Crystal	Symmetry	Functional	Result
sanguite (KCuCl3)	-	r2SCAN+rVV10	band gap pressure coefficient -14.1 meV/GPa; theoretical dE_g/d ln V 0.28 eV; theoretical slope of the minimum direct gap vs. ln(V/V0) 0.17 eV; normalized volume derivative of the magnetic moment, (V/M)(dM/dV) 0.05; bulk modulus 19.9 GPa
triclinic AgTeS	P1	r2SCAN+rVV10	mean Bader basin volume V_Bader of Ag 20.4 Å^3; mean Bader basin volume V_Bader of Te 27.9 Å^3; mean Bader basin volume V_Bader of S 24.1 Å^3